Simulation summary

According to r²SCAN ΔSCF on r²SCAN+rVV10 geometries, a surface Zr atom (bonded to 6 O, and to S of the adsorbate; 1.2 Å below the adsorbate-free surface's top heavy atom) beside reacted PhSH (split into C6H5S (on Zr) and H (on O)) on hydroxylated monoclinic ZrO2(-111), with 4.5 bridging OH per nm² (coverage 0.75 per nm²) (remark: its lab check passed, but had no case like this; its calibration, in a metal, may not carry over; other products may be lower; less sure for a transition metal in a compound) has a core-level Zr 3d5/2 binding energy (from the vacuum level of the adsorbate-free surface, calibrated to one measured line) of 186.09 eV.